{"compound": "Zn2ZrF8", "space_group": "C2/m", "method": "r2SCAN shifted to the HSE06 gap", "lowest photon energy with direct absorption coefficient α_dir ≥ 1 μm⁻¹ [eV]": 7.74, "calculated absorption edge offset above Eg [eV]": 0.67, "lowest photon energy with direct absorption coefficient α_dir ≥ 10 μm⁻¹ [eV]": 8.27, "α_direct at λ = 589 nm [per μm]": 0.00, "ideal solar cell efficiency η (thickness L = 0.5 μm, direct absorption) [%]": 0.0}
{"compound": "K3FeV2O8", "space_group": "P-3m1", "method": "r2SCAN+U shifted to the HSE06 gap", "lowest photon energy with direct absorption coefficient α_dir ≥ 1 μm⁻¹ [eV]": 3.46, "calculated absorption edge offset above Eg [eV]": 0.14, "lowest photon energy with direct absorption coefficient α_dir ≥ 10 μm⁻¹ [eV]": 3.86, "α_direct at λ = 589 nm [per μm]": 0.00, "ideal solar cell efficiency η (thickness L = 0.5 μm, direct absorption) [%]": 1.4}
{"compound": "TlPaCl6", "space_group": "C2/m, #12", "method": "r2SCAN+rVV10 shifted to the HSE06 gap", "lowest photon energy with direct absorption coefficient α_dir ≥ 1 μm⁻¹ [eV]": 4.20, "calculated absorption edge offset above Eg [eV]": 0.27, "lowest photon energy with direct absorption coefficient α_dir ≥ 10 μm⁻¹ [eV]": 4.66, "α_direct at λ = 589 nm [per μm]": 0.00, "ideal solar cell efficiency η (thickness L = 0.5 μm, direct absorption) [%]": 0.0}
{"compound": "KBaSeBr", "space_group": "P4/mmm", "method": "r2SCAN+rVV10 shifted to the HSE06 gap", "lowest photon energy with direct absorption coefficient α_dir ≥ 1 μm⁻¹ [eV]": 3.20, "calculated absorption edge offset above Eg [eV]": 0.02, "lowest photon energy with direct absorption coefficient α_dir ≥ 10 μm⁻¹ [eV]": 3.82, "α_direct at λ = 589 nm [per μm]": 0.00, "ideal solar cell efficiency η (thickness L = 0.5 μm, direct absorption) [%]": 2.8}
{"compound": "H2S", "space_group": "Pbcm, #57", "method": "r2SCAN+rVV10 shifted to the HSE06 gap", "lowest photon energy with direct absorption coefficient α_dir ≥ 1 μm⁻¹ [eV]": 5.85, "calculated absorption edge offset above Eg [eV]": 0.18, "lowest photon energy with direct absorption coefficient α_dir ≥ 10 μm⁻¹ [eV]": 5.96, "α_direct at λ = 589 nm [per μm]": 0.00, "ideal solar cell efficiency η (thickness L = 0.5 μm, direct absorption) [%]": 0.0}
{"compound": "K2Cr2HAsO10", "space_group": "P3221, #154", "method": "r2SCAN shifted to the HSE06 gap", "lowest photon energy with direct absorption coefficient α_dir ≥ 1 μm⁻¹ [eV]": 4.41, "calculated absorption edge offset above Eg [eV]": 0.03, "lowest photon energy with direct absorption coefficient α_dir ≥ 10 μm⁻¹ [eV]": 4.59, "α_direct at λ = 589 nm [per μm]": 0.00, "ideal solar cell efficiency η (thickness L = 0.5 μm, direct absorption) [%]": 0.0}
{"compound": "GeF2", "space_group": "C2/c", "method": "r2SCAN+rVV10 shifted to the HSE06 gap", "lowest photon energy with direct absorption coefficient α_dir ≥ 1 μm⁻¹ [eV]": 5.46, "calculated absorption edge offset above Eg [eV]": 0.46, "lowest photon energy with direct absorption coefficient α_dir ≥ 10 μm⁻¹ [eV]": 5.64, "α_direct at λ = 589 nm [per μm]": 0.00, "ideal solar cell efficiency η (thickness L = 0.5 μm, direct absorption) [%]": 0.0}
{"compound": "Li2YReN4", "space_group": "C2, #5", "method": "r2SCAN shifted to the HSE06 gap", "lowest photon energy with direct absorption coefficient α_dir ≥ 1 μm⁻¹ [eV]": 3.61, "calculated absorption edge offset above Eg [eV]": 0.25, "lowest photon energy with direct absorption coefficient α_dir ≥ 10 μm⁻¹ [eV]": 3.68, "α_direct at λ = 589 nm [per μm]": 0.00, "ideal solar cell efficiency η (thickness L = 0.5 μm, direct absorption) [%]": 0.8}
{"compound": "CsTbGeS4", "space_group": "P21", "method": "r2SCAN+rVV10 shifted to the HSE06 gap", "remark": "4f levels left out", "lowest photon energy with direct absorption coefficient α_dir ≥ 1 μm⁻¹ [eV]": 3.66, "calculated absorption edge offset above Eg [eV]": 0.17, "lowest photon energy with direct absorption coefficient α_dir ≥ 10 μm⁻¹ [eV]": 4.16, "α_direct at λ = 589 nm [per μm]": 0.00, "ideal solar cell efficiency η (thickness L = 0.5 μm, direct absorption) [%]": 0.6}
{"compound": "Sm4Si2O7S3", "space_group": "I41/amd, #141", "method": "r2SCAN shifted to the HSE06 gap", "remark": "4f levels left out", "lowest photon energy with direct absorption coefficient α_dir ≥ 1 μm⁻¹ [eV]": 3.89, "calculated absorption edge offset above Eg [eV]": 0.30, "lowest photon energy with direct absorption coefficient α_dir ≥ 10 μm⁻¹ [eV]": 4.34, "α_direct at λ = 589 nm [per μm]": 0.00, "ideal solar cell efficiency η (thickness L = 0.5 μm, direct absorption) [%]": 0.2}
{"compound": "Cs2NaTiF6", "space_group": "C2/m, #12", "method": "r2SCAN+U shifted to the HSE06 gap", "lowest photon energy with direct absorption coefficient α_dir ≥ 1 μm⁻¹ [eV]": 7.95, "calculated absorption edge offset above Eg [eV]": 4.69, "lowest photon energy with direct absorption coefficient α_dir ≥ 10 μm⁻¹ [eV]": 8.09, "α_direct at λ = 589 nm [per μm]": 0.00, "ideal solar cell efficiency η (thickness L = 0.5 μm, direct absorption) [%]": 0.2}
{"compound": "C4H7AsO2S2", "space_group": "Fdd2", "method": "r2SCAN+rVV10 shifted to the HSE06 gap", "lowest photon energy with direct absorption coefficient α_dir ≥ 1 μm⁻¹ [eV]": 4.39, "calculated absorption edge offset above Eg [eV]": 0.02, "lowest photon energy with direct absorption coefficient α_dir ≥ 10 μm⁻¹ [eV]": 4.45, "α_direct at λ = 589 nm [per μm]": 0.00, "ideal solar cell efficiency η (thickness L = 0.5 μm, direct absorption) [%]": 0.0}
{"compound": "ZnTe6O13", "space_group": "R-3", "method": "r2SCAN shifted to the HSE06 gap", "lowest photon energy with direct absorption coefficient α_dir ≥ 1 μm⁻¹ [eV]": 4.33, "calculated absorption edge offset above Eg [eV]": 0.06, "lowest photon energy with direct absorption coefficient α_dir ≥ 10 μm⁻¹ [eV]": 4.40, "α_direct at λ = 589 nm [per μm]": 0.00, "ideal solar cell efficiency η (thickness L = 0.5 μm, direct absorption) [%]": 0.0}
{"compound": "K3Ce2YS6", "space_group": "C2/m, #12", "method": "r2SCAN+rVV10 shifted to the HSE06 gap", "lowest photon energy with direct absorption coefficient α_dir ≥ 1 μm⁻¹ [eV]": 3.00, "calculated absorption edge offset above Eg [eV]": 0.07, "lowest photon energy with direct absorption coefficient α_dir ≥ 10 μm⁻¹ [eV]": 5.46, "α_direct at λ = 589 nm [per μm]": 0.00, "ideal solar cell efficiency η (thickness L = 0.5 μm, direct absorption) [%]": 4.0}
{"compound": "KScSnBr6", "space_group": "P-31c, #163", "method": "r2SCAN+rVV10 shifted to the HSE06 gap", "lowest photon energy with direct absorption coefficient α_dir ≥ 1 μm⁻¹ [eV]": 3.68, "calculated absorption edge offset above Eg [eV]": 0.00, "lowest photon energy with direct absorption coefficient α_dir ≥ 10 μm⁻¹ [eV]": 3.68, "α_direct at λ = 589 nm [per μm]": 0.00, "ideal solar cell efficiency η (thickness L = 0.5 μm, direct absorption) [%]": 0.6}
{"compound": "Na5CuO2S", "space_group": "P4/mmm", "method": "r2SCAN shifted to the HSE06 gap", "lowest photon energy with direct absorption coefficient α_dir ≥ 1 μm⁻¹ [eV]": 3.69, "calculated absorption edge offset above Eg [eV]": 0.56, "lowest photon energy with direct absorption coefficient α_dir ≥ 10 μm⁻¹ [eV]": 4.69, "α_direct at λ = 589 nm [per μm]": 0.00, "ideal solar cell efficiency η (thickness L = 0.5 μm, direct absorption) [%]": 0.7}